Compound, Symmetry, Functional, Result
hexagonal CaCu3Zn2, P6/mmm, DFT-PBEsol, mass density 6.53 g/cm³; total density of states (TDOS) at EF 0.35 per eV per atom
tetragonal NaPb4CuTe5, I-4, DFT-r2SCAN, electron effective mass in the lightest direction 0.18 m0; m*e along the heaviest axis 0.44 m0; conduction-band density of states effective mass 0.872 m0; vertical energy gap from the conduction band edge to the next band up 0.31 eV; smallest principal effective mass of holes 0.371 m0; largest principal effective mass of holes 0.515 m0
monoclinic Zn2(CN2)Cl2, C2/m, r²SCAN+D4, volume per atom 17.5 Å³/atom
BiSb, R-3m, DFT-r2SCAN, solar absorptance of a flat surface 34 %; negative of the ratio of the real to the imaginary part of the permittivity at 250 nm 0.90; reflectivity R(λ = 250 nm) 55 %; visible light transmission (VLT) at 10 nm film thickness 10 %; polarised reflectance contrast ΔR at 250 nm 2 points; ratio of the second-largest to the largest principal plasma energy 1
calcite LuBO3, R-3c, DFT-HSE06, theoretical bandgap energy 6.91 eV
tetragonal Ba2Hg, I4/mmm, DFT-r2SCAN, "ħω_p (r²SCAN) 3.56 eV; r2SCAN square-wire resistivity ρ (w = 8 nm, T = 300 K) 49.5 micro-ohm cm; phonon-limited resistivity at 77 K from the Ziman formula (r2SCAN) 9.29 micro-ohm cm; r2SCAN relative temperature coefficient of the electron-phonon resistivity, d(ln ρ)/dT, at 300 K 0.34 % per K; electron transport lifetime τtr at 300 K (Drude model, r2SCAN) 9.9 fs; ρ_max/ρ_min over crystal directions 1.22"
monoclinic Ag3AuS2, C2/m, r²SCAN+rVV10, magnetic moment 0.00 μB/atom
wurtzite-derived Mg2SbN3, Cmc21, an optimally tuned hybrid (PBE-based), short-range HFX fraction αSR (tuned) 23.9 %; ⟨r²⟩ − ⟨r⟩² of the Wannier function used for tuning 1.49 Å²
monoclinic Cd2Cl3, C2/m, r²SCAN+rVV10, formation energy per atom -1.23 eV/atom
WMo2Se4S2, P3m1, r²SCAN+D4, electron band mass 0.80 m0
PbNbSe2, P-6m2, r²SCAN+rVV10, mass density 8.32 g/cm³; E_coh 4.62 eV/atom; total density of states (TDOS) at EF 0.387 per eV per atom
ReBe4Si, F-43m, PBEsol with the coupling to phonons, electronic specific heat coefficient γ 8.52 mJ/(mol K²)